Calculations on a substitutional Pb impurity at the Ge site (site 1 of 2) in Ge3Te4 [R-3m, rhombohedral] (1/12 substitution) with rev-vdW-DF2 yield a density of states within about 0.4 eV of the Fermi energy of 0.558 states/eV per atom.